Calculated properties

In experiments on FeSb2 (Pnnm), the density is 8.16 g/cm³ (loellingite, 298 K). According to r2SCAN meta-GGA, FeSb2 [Pnnm] has a crystallographic density Dx of 7.85 g/cm3, an E_coh of 3.16 eV/atom and a N(EF) of 0.39 per eV per atom. According to r2SCAN meta-GGA, MnRh2ZnSb [P4/nmm] has a signed distance to the hull of all other phases (positive above) of 26 meV atom⁻¹ and a N(EF) of 0.37 per eV per atom. At the r2SCAN meta-GGA level, Zr5Ge4 [Cmce] shows a crystallographic density Dx of 6.98 g/cm3, a signed distance to the hull of all other phases (positive above) of 35 meV atom⁻¹, an E_coh of 5.77 eV/atom and a N(EF) of 0.49 per eV per atom. At the r2SCAN+rVV10 level, MoSi2N4 [R3m] shows a formation energy per atom of -1.16 eV/atom. At the r2SCAN meta-GGA level, O_i in Ba3TiO5 [P4/ncc] shows a binding energy of a single interstitial O atom of 0.38 eV, a ΔV on adding one O atom of 3.2 Å³ and a net spin moment change of the simulation cell after inserting one oxygen atom of 0.00 μB. According to r2SCAN+U, Rh2Ti3Cl18 [I4122] has a B0 of 16 GPa. At the r2SCAN meta-GGA level, W2Re [I4/mmm] (slab: large) shows an E_ads of H2O (r2SCAN) of -0.83 eV. According to r2SCAN meta-GGA, SrCaF4 [P4/mmm] has a shear modulus μ of 38 GPa and an elastic modulus (E) of 100 GPa. According to r2SCAN meta-GGA, Ba8Ru7O24 [P3m1] (remark: the magnetic order is undecided) has a net magnetic moment μ of 0.00 μB per atom. At the r2SCAN meta-GGA level, PdCdSb [F-43m] shows a net magnetic moment μ of 0.00 μB per atom. According to r2SCAN meta-GGA, V7S8 [C2/m] has a shear modulus μ of 65 GPa and an elastic modulus (E) of 158 GPa. At the HSE06 hybrid DFT level, Sc2O2Se [P63/mmc] shows a theoretical minimum direct energy gap of 2.82 eV and a theoretical band gap in the presence of spin-orbit coupling of 2.03 eV.